Simulation summary

## SiSb4 (P-3m1)
r2SCAN+rVV10 results
calculated density: 5.87 g/cm³
signed distance to the hull of all other phases (positive above): 80 meV per atom
cohesive energy: 3.12 eV per atom
electronic DOS g(E_F): 0.10 per eV per atom

## SrCoMoN3 (P-1)
r²SCAN results
calculated density: 5.25 g/cm³
signed distance to the hull of all other phases (positive above): 86 meV per atom
cohesive energy: 5.00 eV per atom

## Sr₂YFe₃O₈ (#123)
r2SCAN+U results
calculated density: 5.31 g/cm³
signed distance to the hull of all other phases (positive above): -6 meV per atom

## SrRu₂SiBi₂ (#8)
r²SCAN results
calculated density: 8.60 g/cm³
signed distance to the hull of all other phases (positive above): 77 meV per atom
cohesive energy: 4.43 eV per atom
electronic DOS g(E_F): 0.52 per eV per atom